crystal  system  theory  remark  result
clean Si(111)(2×2), adatom–rest-atom model  O atom (bonded to C, and to Si of the surface) of intact adsorbed acetic acid, at a coverage of 0.65/nm²  PBEsol ΔSCF on r²SCAN+rVV10 geometries  the real surface's full reconstruction is left out; at best metastable, as a reacted form is lower; a bond of the surface opens  O 1s core ionization energy (relative to the vacuum level of the surface with no adsorbate, calibrated using one experimental peak) 536.26 eV
clean Ti(0001)  O atom (bonded to 3 Ti of the surface; one of 2 alike) of reacted RuO4 (split into ORu (on Ti) and 3 × O (on Ti)), at a coverage of 0.84/nm²  r²SCAN ΔSCF on r²SCAN+rVV10 geometries  its lab check passed, but had no case like this; other products may be lower  O 1s core-level binding energy relative to EF (calibrated against one experimental peak) 530.42 eV